Calculated properties

MoZrTi2Se8 (No. 10) by rVV10 → DOS near EF (about ±0.4 eV) 0.486 states/eV per atom, spin polarization around the Fermi energy 5.93 %, maximum atom-resolved spin moment 0.707 μ_B
Os2O2BrCl3 (C2) by BEEF-vdW → DOS near EF (about ±0.2 eV) 0.264 states/eV per atom
CsClF6 (No. 166) by TASK (remark: doubtful) → CBM effective mass 3.95 m_e
Cu4CaSrO4 (No. 119), shear strain of +2.25% between the [100] and [001] directions by DFT-LDA (remark: doubtful: the cells may differ in a second way, such as a distortion that only some of them made, so their differences needn't come from the stated change) → CBM effective mass 0.48 m_e
Fe3Ge (No. 225), +0.5% [111] uniaxial strain by MACE-MPA-0 (machine-learned potential) → energy difference ΔE with respect to the unstrained lattice 0.267 meV per atom, σ_uniaxial (tensile > 0) 1.425 GPa
SnNaPO5 (No. 15) by DFT (PBEsol) → formation enthalpy -2.1 eV per atom
C6H18Cl4P2Si (No. 14) by RS-DDH → theoretical energy band gap 7.2 eV
HgCoC4N4Se4 (I-4) by DFT-LDA → magnetic moment per atom 0.2 μB per atom
Ba2Pt2Au2BiAsSn2 (No. 6) by DFT-LDA (remark: doubtful: it includes the strain energy of another functional's geometry) → formation enthalpy -0.7 eV per atom
WMoV4Ti2Si4 (No. 8) by AM05 → DOS near EF (about ±0.4 eV) 0.740 states/eV per atom
AuAgMo16 (No. 12), in the unit cell of Ta16AgAu by r2SCAN meta-GGA (remark: doubtful: a control may not isolate what it is meant to, or may not be quite as described) → DOS near EF (about ±0.4 eV) 0.881 states/eV per atom
gray Se, shear strain of +3% between the [11-20] and [0001] directions by mBJ → reflectivity at 589 nm 28.64 %, refractive index n (λ = 589 nm) 3.272, extinction coefficient at 589 nm 0.304, refractive index n (λ = 193 nm) 1.882, extinction coefficient at 193 nm 0.906; vs experiment: unstrained Se (P3121): refractive index = 2.79 (single crystal, at 1060 nm, in the basal plane, 293 K)
ReTe2 (No. 205) by rev-vdW-DF2 → ρ 10.49 g/cc, mean nearest-neighbor separation 2.694 Å, cell parameter a 6.537 Å, shortest interatomic distance involving Re 2.694 Å; vs experiment: ReTe2 (orthorhombic, Pbca): density = 9.712 g/cm³ (calculated from lattice constants)
InCoMn2N (No. 123), -2% (001) biaxial strain by DFT (PBEsol) → DOS near EF (about ±0.2 eV) 0.845 states/eV per atom, spin polarization around the Fermi energy -20.08 %, maximum atom-resolved spin moment 1.522 μ_B, mean in-plane stress σ∥ (positive = tensile) -10.19 GPa
InSc3N4 (No. 15), (001)-plane biaxial strain: +3%, cell clamped out of plane by r2SCAN meta-GGA → mean nearest-neighbor separation 2.274 Å, shortest N–X distance (X in the first shell) 2.247 Å, maximum distance from N to its first-shell neighbors 2.379 Å
Mg4SSe2Te (No. 5) by HSE06 hybrid DFT → median photon energy hν for optical transitions 7.063 eV, ΔE vs. I-42m order 5.591 meV per atom
InBiSe2 (C2/c) by DFT (PBEsol) → volume per atom 28 Å3/atom
Au7V (No. 139) by r2SCAN meta-GGA → magnetic moment per atom 0.3 μB per atom
Zn5SeTe4 (No. 119) by r2SCAN meta-GGA → theoretical Eg (direct) 1.648 eV
Mn2Mo3Pt2Ni3 (P4/mmm), +2% biaxial strain in the (110) plane, other dimensions held by BEEF-vdW → theoretical energy band gap 0.0 eV
In3Se (No. 139) by MS1 (remark: doubtful: it includes the strain energy of another functional's geometry) → total energy with respect to the Imm2 structure 102.7 meV per atom
Cr2Sr2O5 (No. 47), without spin polarization by r²SCAN-L → volume per atom 12 Å3/atom
InPt4Mn3 (No. 139) by r2SCAN meta-GGA (remark: not the ground state; doubtful: it includes the strain energy of another functional's geometry) → formation enthalpy -0.7 eV per atom
MgPb3TeS2Se (P1), at 1.5 GPa by DFT (PBEsol) → volume per atom 26 Å3/atom
Ti3TaTl2C2 (P3m1) by DFT-LDA → DOS near EF (about ±0.2 eV) 0.387 states/eV per atom
Cs3PSeS2 (Cc) by PBEsol+D3 (remark: doubtful) → reciprocal of the direction-averaged inverse hole effective mass 2.302 m_e
Ti2AlLiO6 (No. 25) by DFT (PBEsol) → reciprocal of the direction-averaged inverse hole effective mass 2.060 m_e
FeKP (No. 129), under 1.5 GPa by DFT (PBEsol) → theoretical energy band gap 0.0 eV
wurtzite ZnTe (No. 186) by DFT (PBEsol) → ρ 5.776 g/cc, mean nearest-neighbor separation 2.620 Å, cell parameter a 4.269 Å, cell length c 7.029 Å, shortest interatomic distance involving Zn 2.620 Å; vs experiment: a = 4.31, c = 7.09 Å (hexagonal high-temperature form, high-temperature form, above 430 C); ZnTe (cubic, F-43m): density = 5.67 g/cm³ (single crystal)
MgBaF4 (No. 63), +3% [010] uniaxial strain by MACE-MPA-0 (machine-learned potential) → energy difference ΔE with respect to the unstrained lattice 2.191 meV per atom, σ_uniaxial (tensile > 0) 1.521 GPa
Sn2CdMgCs4 (No. 12) by r2SCAN meta-GGA (remark: doubtful) → reciprocal of the direction-averaged inverse hole effective mass 0.884 m_e
InAlSi2Te6 (No. 149) by r²SCAN+D3(BJ) (remark: doubtful: two programs disagree under rev-vdW-DF2) → reciprocal of the direction-averaged inverse hole effective mass 0.532 m_e